Compound	Symmetry	System	Method	Remark	Result
La<sub>2</sub>Rh<sub>4</sub>AgSn<sub>3</sub>	C222, orthorhombic	lead incorporated on the tin sublattice (8-fold site), 1 of 9 replaced	r2SCAN+SOC	doubtful: it includes the strain energy of another functional's geometry	energy of substitution 0.6 eV
WCo<sub>2</sub>Ni	I4/mmm, tetragonal	-	TM	doubtful: it includes the strain energy of another functional's geometry	E<sub>f</sub> 0.0 eV/atom